We ran DFT (PBEsol) on tetragonal Cd$_{5}$SeTe$_{4}$ [I$\bar{4}$m2] and found that its enthalpy of formation is -0.41 eV/atom.